Relaxed structures from a DFT study of the aqueous cleavage of the In-P bond of In(OH)2(H2O)-PH2 (a cluster model of InP) by acid hydrolysis with H3O⁺; 4 further explicit waters, hydrolysis

They can include metastable forms and fragments. Learned potentials proposed many of the starting structures.

The reactants' complex (17 H, 1 In, 8 O and 1 P atoms, charge +1, singlet), relaxed in B3LYP-D4 in a continuum of water:
27
pbc="F F F"
O -2.004 -1.608 -0.567
In -0.541 -0.125 -1.696
O 1.272 1.307 -2.17
O -1.235 1.368 -0.428
P -0.891 -0.992 -4.011
O -0.422 -2.147 1.565
O 0.29 1.826 1.646
O 1.025 -1.131 -0.46
O 2.455 1.054 0.25
O -0.404 -0.165 3.378
H -2.176 -2.414 -1.08
H 1.829 1.407 -1.357
H -2.136 1.158 -0.141
H 0.294 -0.25 4.046
H -2.304 -1.042 -3.862
H -0.892 0.311 -4.582
H -1.565 -1.91 0.269
H -0.418 -1.476 2.303
H -0.273 -3.014 1.972
H 1.792 1.441 0.88
H 0.164 2.743 1.932
H 0.979 2.201 -2.408
H 0.613 -1.566 0.335
H 1.676 -0.468 -0.114
H 3.335 1.199 0.628
H -0.132 0.604 2.814
H -0.332 1.687 0.859

The products' complex (17 H, 1 In, 8 O and 1 P atoms, charge +1, singlet), relaxed in B3LYP-D4 in a continuum of water:
27
pbc="F F F"
O -2.085 -1.483 0.858
In -0.25 -0.682 1.349
O 1.153 -1.042 2.787
O -1.171 0.911 2.703
P 3.248 -0.37 -1.343
O -0.517 0.339 -2.467
O 0.668 -2.104 -0.163
O -0.922 3.124 1.145
O -1.593 -2.04 -1.683
O 0.26 0.948 -0.02
H -2.797 -0.896 1.156
H 1.726 -1.77 2.503
H -1.14 1.804 2.273
H -0.7 1.003 3.548
H 4.482 -0.744 -1.93
H 3.8 0.526 -0.393
H -0.995 -0.513 -2.318
H 1.469 -1.711 -0.579
H -1.182 0.948 -2.823
H 2.919 0.619 -2.304
H 0.008 -2.234 -0.888
H -0.367 3.873 1.418
H -1.722 3.52 0.762
H -2.121 -2.733 -2.105
H -1.99 -1.865 -0.781
H -0.041 0.766 -0.964
H -0.139 1.808 0.259

An intermediate (17 H, 1 In, 8 O and 1 P atoms, charge +1, singlet), relaxed in B3LYP-D4 in a continuum of water:
27
pbc="F F F"
O -0.904 -1.839 -1.139
In 0.049 0.086 -0.336
O -0.59 -0.431 1.616
O 1.934 -1.148 0.041
P -2.239 1.465 -0.795
O 0.15 -1.647 -3.577
O 0.92 0.48 -2.2
O -0.178 1.836 2.939
O 1.377 -1.957 2.521
O 1.119 1.875 0.609
H -0.557 -1.974 -2.067
H -1.471 -0.835 1.591
H 1.927 -1.492 0.979
H 2.751 -0.635 -0.059
H -2.479 1.95 -2.095
H -3.44 0.778 -0.531
H 0.916 -2.205 -3.779
H 0.564 1.3 -2.573
H -0.651 -2.628 -0.632
H -2.419 2.632 -0.028
H 0.526 -0.805 -3.178
H -0.974 2.386 2.988
H -0.478 0.961 2.559
H 1.835 -1.506 3.246
H 0.566 -1.403 2.327
H 0.689 2.069 1.491
H 1.055 2.688 0.083

The products' complex (17 H, 1 In, 8 O and 1 P atoms, charge +1, singlet), relaxed in B3LYP-D4 in a continuum of water:
27
pbc="F F F"
O 0.271 1.23 1.503
In -0.376 -0.515 0.182
O -2.528 -0.371 1.013
O 0.088 -1.883 1.675
P 2.661 2.438 -1.23
O -1.045 -2.239 -1.157
O 1.735 -0.691 -0.639
O -0.797 3.152 0.004
O -0.813 -4.157 0.675
O -0.82 0.861 -1.31
H -0.075 2.077 1.099
H -3.161 0.027 0.391
H 2.354 -1.092 -0.006
H -0.259 -1.584 2.528
H 2.69 3.296 -0.103
H 3.851 2.927 -1.825
H -0.969 -3.089 -0.635
H -0.866 2.377 -0.629
H -0.081 1.188 2.407
H 1.771 3.228 -1.998
H -0.497 -2.351 -1.951
H 2.111 0.198 -0.853
H -2.912 -1.228 1.263
H -0.086 -4.791 0.579
H -0.434 -3.386 1.193
H -0.177 3.773 -0.407
H -1.635 0.607 -1.768
